Formula  Space group  System  Functional  Surface energy σ [J/m^2]
ScHf2N  P3m1  (0001) surface  r2SCAN  1.8
Bi2NiY5  Pnma  (011) face, no spin  PBEsol  0.9